Q: What does r²SCAN+rVV10 give for Dy2 Ge6 Se9 (#162)?
A: The volume is 24 Å³ per atom.

Task: estimate the r2SCAN result for Br1 N1 O3 (#19) (element: N, hole: whole).
Answer: distance of the first peak above the first inflection 0.4 eV

Task: estimate the r²SCAN+rVV10 result for SbNOF6 (P1).
Answer: density 3.74 g/cm³, energy above competing phases -60 meV/atom and cohesive energy 3.67 eV/atom

Q: What does r²SCAN0, of the electrons alone, at long wavelengths give for cubic perovskite BaSiO<sub>3</sub>?
A: The birefringence is 0.000 and the refractive index is 1.975.
When BaSiO3 (P212121) is measured, the refractive index is 1.67.

Task: estimate the Eliashberg theory (on r²SCAN's linear response, with PBEsol's spin-orbit correction) result for Sc2SbS (Pnma).
Answer: Sommerfeld coefficient γ in r2SCAN, with any correction for spin-orbit coupling 3.91 mJ/(mol K²), superconducting temperature by anisotropic Eliashberg theory in r2SCAN, with any correction for spin-orbit coupling 0.0 K, electron-phonon coupling λ in r2SCAN, with any correction for spin-orbit coupling 0.18, superconducting temperature by isotropic Eliashberg theory in r2SCAN, with any correction for spin-orbit coupling 0.0 K, product of λ and the phonons' mean square energy 111 meV² and logarithmic mean energy of the phonons that couple in r2SCAN, with any correction for spin-orbit coupling 22.1 meV

Task: estimate the r2SCAN result for LaY<sub>2</sub>Ga intermetallic (#123).
Answer: shear modulus 30 GPa and Young's modulus 73 GPa

Task: estimate the r²SCAN+U result for beta-CuAlO<sub>2</sub>.
Answer: energy of formation -2.2 eV per atom

Task: estimate the HSE06 result for La<sub>2</sub>GaAlO<sub>6</sub> (lanthanum gallium aluminum oxide) (#14).
Answer: theoretical band gap 5.8 eV